First-principles data

According to r²SCAN, Gd4GeO8 (Pnma) has an n-type DOS effective mass of 0.57 m₀, an effective density of states in the conduction band at 300 K of 1.1e+19 cm⁻³, a ΔE to next CB (same spin) of 0.14 eV, a hole effective mass of 2.5 m₀, a hole density-of-states effective mass of 7.1 m₀ and an effective density of states in the valence band at 300 K of 4.8e+20 cm⁻³.